DFT results

PBEsol on HSE06 geometries run on alpha-aluminum oxide, Cl(O)–Si(Al) center, charge +1, spin 1/2, about C1 symmetry, nucleus: O with 3 Al at 1.80 to 1.94 Å, 2.42 Å from the atom with the most spin (remark: this charge is never the stable one) finished: isotropic ¹⁷O HFCC = -66.2 MHz, ¹⁷O anisotropic HFCC A_aniso (A∥ = A_iso + 2A_aniso) = -10.6 MHz, ¹⁷O nuclear quadrupole coupling e²Qq/h = 2.05 MHz, net unpaired spin inside the atomic Voronoi polyhedron = 0.082 electrons
r2SCAN on HSE06 geometries run on periclase (magnesia), Li(Mg)–Ti(Mg) center, charge 0, spin 1/2, about Cs symmetry, nucleus: O with 5 Mg at 2.11 to 2.13 Å and 1 Ti at 2.13 Å, 2.13 Å from the atom with the most spin (remark: in a test radical the isotropic part was over 25% off the all-electron value) finished: isotropic ¹⁷O HFCC = -2.51 MHz, ¹⁷O anisotropic HFCC A_aniso (A∥ = A_iso + 2A_aniso) = -3.48 MHz
PBEsol on HSE06 geometries run on m-hafnia, Nb(Hf)–S(O) center, charge -1, spin 1, on the O site with 3 Hf at a mean 2.08 Å, about C1 symmetry, nucleus: O with 3 Hf at 2.12 to 2.23 Å and 1 Nb at 2.17 Å, 2.17 Å from the atom with the most spin finished: isotropic ¹⁷O HFCC = 0.34 MHz, ¹⁷O anisotropic HFCC A_aniso (A∥ = A_iso + 2A_aniso) = -2.47 MHz, net unpaired spin inside the atomic Voronoi polyhedron = 0.075 electrons
PBEsol on HSE06 geometries run on hafnium orthosilicate [I4_1/amd, No. 141], point defect Ti(Hf), charge +1, spin 1/2, about C1 symmetry, nucleus: O with 1 Si at 1.61 Å and 2 Hf at 2.11 to 2.26 Å, 2.62 Å from the atom with the most spin finished: isotropic ¹⁷O HFCC = -1.34 MHz, ¹⁷O anisotropic HFCC A_aniso (A∥ = A_iso + 2A_aniso) = -8.75 MHz, ¹⁷O nuclear quadrupole coupling e²Qq/h = -1.97 MHz, net unpaired spin inside the atomic Voronoi polyhedron = 0.054 electrons
r2SCAN on HSE06 geometries run on monoclinic zirconium dioxide [P2_1/c, No. 14], point defect Co(Zr), charge +1, spin 2, about C1 symmetry, nucleus: O with 1 Co at 1.73 Å and 2 Zr at 2.25 to 2.26 Å, 1.73 Å from the atom with the most spin (remark: a lower, rearranged state exists; the ground state is unsure; in a test radical the isotropic part was over 25% off the all-electron value) finished: isotropic ¹⁷O HFCC = -14.7 MHz, ¹⁷O anisotropic HFCC A_aniso (A∥ = A_iso + 2A_aniso) = -8.11 MHz
DFT-HSE06 run on ordered Hf0.5Zr0.5O2 [Pc, No. 7], Ta(Hf)–O(i) center, polar orthorhombic phase, Hf and Zr in alternate (001) planes, charge -2, spin 1/2, about C1 symmetry, nucleus: O with 2 Zr at 2.07 to 2.17 Å, 1 Hf at 2.08 Å and 1 Ta at 2.65 Å, 2.65 Å from the atom with the most spin finished: isotropic ¹⁷O HFCC = -3.98 MHz, ¹⁷O anisotropic HFCC A_aniso (A∥ = A_iso + 2A_aniso) = -0.50 MHz, ¹⁷O nuclear quadrupole coupling e²Qq/h = -1.23 MHz, nuclear quadrupole coupling asymmetry η = 0.54, net unpaired spin inside the atomic Voronoi polyhedron = 0.008 electrons
r2SCAN on HSE06 geometries run on alpha-quartz germania, point defect Al(Ge), charge +1, spin 1, about C2 symmetry, nucleus: O with 1 Al at 1.84 Å and 1 Ge at 1.86 Å, with the most spin, mean of 2 alike (remark: in a test radical the isotropic part was over 25% off the all-electron value) finished: isotropic ¹⁷O HFCC = -43.6 MHz, ¹⁷O anisotropic HFCC A_aniso (A∥ = A_iso + 2A_aniso) = -55.7 MHz
DD-PBE0 on HSE06 geometries run on wurtzite zinc(II) oxide [P6_3mc, No. 186], Cu(Zn)–Li(Zn) center, charge -1, spin 1/2, about Cs symmetry, nucleus: O with 1 Cu at 1.86 Å, 2 Zn at 1.94 Å and 1 Li at 2.03 Å, 1.86 Å from the atom with the most spin finished: isotropic ¹⁷O HFCC = -32.8 MHz, ¹⁷O anisotropic HFCC A_aniso (A∥ = A_iso + 2A_aniso) = -20.7 MHz, ¹⁷O nuclear quadrupole coupling e²Qq/h = 3.51 MHz, net unpaired spin inside the atomic Voronoi polyhedron = 0.120 electrons